r2SCAN+rVV10 gives a BaTiF6 (11-20)/CuGaS2 (101) junction a work of separation of 0.222 J/m², a shortest distance across of 2.01 Å and an interface dipole of -0.972 eV.
r2SCAN+rVV10 gives In(101) on NaTaO3(120) (orthorhombic perovskite structure) (remark: this method failed a lab check: a work of adhesion's change between two substrates) a work of separation of 0.360 J/m², a work of adhesion (at most twice the metal's surface energy) of 0.357 J/m² and a contact angle of 108 degrees.
r2SCAN+rVV10 predicts that an Au (111)/Lu2SiO5 (11-1) junction (remark: this method failed a lab check: work of separation) has a work of separation of 0.881 J/m².
r2SCAN+rVV10 gives a BaMgF4 (010)/WS2 (0001) junction a work of separation of 0.311 J/m², a shortest distance across of 2.95 Å and an interface dipole of -0.210 eV.
r2SCAN+rVV10 gives a Th (110)/Y5Si3 (10-10) junction a work of separation of 2.57 J/m², a shortest distance across of 3.01 Å and a contact potential of 0.160 eV.
r2SCAN+rVV10 gives an YAg (110)/HfS3 (001) junction (remark: this method failed a lab check: work of separation) a work of separation of 2.32 J/m².
r2SCAN+rVV10 predicts that Fm-3m TaN(100) on I-4 Ni3P(100), fit 2 has a work of separation of 3.30 J/m², a shortest distance across of 1.90 Å and a contact potential of -1.71 eV.
r2SCAN+rVV10 gives a Nd2O3 (0001)/SnO2 (100) junction a work of separation of 1.44 J/m², a shortest distance across of 2.06 Å and an interface dipole of -1.53 eV.